{"formula": "Cs2LiBi", "sg": "P63/mmc", "case": "temperature: 300", "xc": "derived from AMSET without the carriers' screening of phonons (r²SCAN's bands fitted to HSE06's, with spin-orbit coupling), and from the phonons' Boltzmann equation (r²SCAN+rVV10)", "figure of merit zT at 600 K and optimal hole doping, with κ_l scaled from its 300 K value": 0.49}
{"formula": "(331)-oriented SrCaNi₂H₆ surface", "sg": "Fm-3m", "case": "spin polarisation off", "xc": "r²SCAN", "surface energy per unit area [J/m²]": 0.9}
{"formula": "MgSiO3", "sg": "Pbcn", "case": "(010) surface", "xc": "r²SCAN", "surface energy per unit area [J/m²]": 1.3}
{"formula": "(013)-oriented Co2Si-type dinickel germanide surface", "case": "spin polarisation off", "xc": "r²SCAN", "E_vac − E_F [eV]": 4.9}
{"formula": "GdAlB₂O₆", "sg": "R-3", "case": "temperature: 300", "xc": "Boltzmann equation in PET-OMat, on a structure that the potential relaxed and DFT didn't", "directionally averaged lattice contribution to the thermal conductivity at 300 K (MLFF + BTE) [W/m-K]": 6.49, "largest principal value of the lattice thermal conductivity tensor at 300 K (machine learning interatomic potential, phonon BTE) [W/m-K]": 6.50, "smallest principal value of the MLIP-based BTE lattice thermal conductivity tensor at 300 K [W/m-K]": 6.49, "max/min LTC anisotropy at 300 K (MLIP-BTE)": 1.00, "orientation-averaged phonon thermal conductivity at 300 K excluding phonon-isotope scattering (BTE with MLIP force constants) [W/m-K]": 6.57, "avg. phonon linewidth/frequency (300 K, BTE, ML potential) [%]": 1.97}
{"formula": "LiLuF₄ (lutetium lithium fluoride)", "sg": "I4₁/amd", "xc": "HSE06, on the structure from r²SCAN", "HSE06 electronic dielectric constant": 2.09}
{"formula": "IrTeSe", "sg": "Pnma", "case": "(201) surface", "xc": "r²SCAN+rVV10", "remark": "may be polar", "surface energy per unit area [J/m²]": 0.9}
{"formula": "BaWS₄", "sg": "I4₁/a", "case": "gap: G0W0, wavelength: 589, thickness: 500", "xc": "r²SCAN with independent particles and G0W0's gap, where absorption reaches 1 per μm", "remark": "by direct transitions alone, 0.09 eV above the indirect gap", "photon energy at which the absorption coefficient reaches 1 μm⁻¹ [eV]": 2.90}
{"formula": "LaCoTeO6", "sg": "P6322", "xc": "r²SCAN", "formation energy [eV/atom]": -2.0}
{"formula": "(100)-oriented NaBiSe₂ surface", "sg": "Fd-3m", "xc": "r²SCAN+rVV10", "VBM depth below vacuum [eV]": 5.0}
{"formula": "YCuTe2", "sg": "P3m1", "xc": "DD-r²SCANH with spin-orbit coupling", "difference between the lowest direct and fundamental band gaps (E_dir − E_g) in DD-r2SCANH [eV]": 0.90}
{"formula": "SnBr2", "sg": "P-3m1", "xc": "Meep, on r²SCAN with the gap of HSE06", "WGP ER (λ = 248 nm) [dB]": 43.5, "pass-axis transmittance of the wire grid at 248 nm [%]": 35}